| compound | system | method | remark | result |
|---|---|---|---|---|
| the reaction CHC(O)CHC(O)O* → CC(O)CHC(O)O* + H* on Rh(100) | - | optB88-vdW//rev-vdW-DF2 | the same calculation in rev-vdW-DF2 missed its lab check | activation barrier from the adsorbed reactant 0.74 eV |
| the reaction Ti(cyclo[CCHCHCHCH])* → Ti* + cyclo[CCHCHCHCH]* on Si/Ti-terminated Ti5Si3(0001) | - | rev-vdW-DF2 | this method missed its lab check; the program warned about an electronic state; the saddle has no imaginary mode on a rigid slab | activation barrier from the adsorbed reactant 0.75 eV |
| SiH₂Cl₂(ad) → SiHCl₂(ad) + H(ad) on Ni/Si-terminated NiSi(111) precovered with 6.9 × 10¹⁴ Cl atoms/cm² | 1.16 nm² cell | r2SCAN+rVV10//rev-vdW-DF2 | the same calculation in rev-vdW-DF2 missed its lab check on clean surfaces' barriers | activation barrier from the adsorbed reactant 0.70 eV; energy of the transition state relative to the gas-phase reactant 0.32 eV |
| decomposition of surface-bound Ni(CO)₂ to surface-bound Ni(CO) and CO on aluminum-terminated NiAl(100) | - | RPBE//rev-vdW-DF2 | - | activation barrier from the adsorbed reactant 0.73 eV |
| CH₃C(CH₃)NCCH₃* → CH₃C(CH₂)NCCH₃* + H* on Al/Cu-terminated θ-CuAl₂(101) | - | optB88-vdW//rev-vdW-DF2 | the same calculation in rev-vdW-DF2 missed its lab check | activation barrier from the adsorbed reactant 0.93 eV |
| reaction Mo(cyclo[C(CH2)CHCHCHCHCH])(PhMe)* → Mo(PhMe)* + cyclo[C(CH2)CHCHCHCHCH]* on Mo(110) | - | rev-vdW-DF2 | this method missed its lab check; an adsorbate's ring lies on the surface, and has nearly left its metal | activation barrier from the adsorbed reactant 0.59 eV |
| HCOOH(ads) → HCOO(ads) + H(ads) on Ir(111) at a CH₂CHCH₂ precoverage of 2.9 nm⁻² | 1.03 nm² cell | rev-vdW-DF2 | this method missed its lab check on clean surfaces' barriers | activation barrier from the adsorbed reactant 0.13 eV; reverse activation barrier from the separately adsorbed products 0.89 eV; energy of the transition state less that on the clean surface, both relative to the gas -0.16 eV |
| the reaction MoF6* → MoF5* + F* on Si-terminated Mo5Si3(110) | - | optB88-vdW//rev-vdW-DF2 | the same calculation in rev-vdW-DF2 missed its lab check; the saddle is mainly another motion than the bond's breaking; further bonds break past the saddle | activation barrier from the adsorbed reactant 0.46 eV; energy of the transition state relative to the gas-phase reactant -1.29 eV |